{"compound": "gallium aluminum arsenide GaAl2As3", "space_group": "Immm", "system": "(001) slab, d_slab = 22.4 Å", "method": "DFT-LDA", "work function [eV]": 4.89}
{"compound": "GeSiO4(100) slab", "space_group": "P-421m", "system": "d_slab = 4.4 Å", "method": "HSE06@PBE", "ionization potential [eV]": 9.25}